Computed values

crystal & space group & system & functional & remark & result \\
\hline
monoclinic ZrO2 & P21/c & Ge on Zr's site next to Nb on Zr's site, charge -2, spin 1/2, about C1 symmetry, nucleus: O with 1 Ge at 2.02 Å, 1 Zr at 2.05 Å and 1 Nb at 2.06 Å, 2.06 Å from the atom with the most spin & PBEsol on HSE06 geometries & - & a$_{iso}$(¹⁷O) 4.56 MHz; anisotropic part b of the ¹⁷O hyperfine interaction (A∥ = a$_{iso}$ + 2b) -3.18 MHz; ¹⁷O NQCC 1.97 MHz; Voronoi spin population of the atom 0.035 electrons \\
HfO$_{2}$ & Pca2$_{1}$, No. 29 & Ta$_\text{Hf}$-H$_\text{i}$ associate, charge -1, spin 1/2, about C1 symmetry, nucleus: O with 3 Hf at 2.08 to 2.45 Å, 1 H at 2.09 Å and 1 Ta at 2.20 Å, 2.2 Å from the atom with the most spin & HSE & the electron may be partly the host's own & a$_{iso}$(¹⁷O) 0.36 MHz; anisotropic part b of the ¹⁷O hyperfine interaction (A∥ = a$_{iso}$ + 2b) -4.30 MHz; ¹⁷O NQCC -1.58 MHz; η 0.75; Voronoi spin population of the atom 0.039 electrons; atomic p spin population ρ$_{p}$ (PAW sphere) 0.008 electrons \\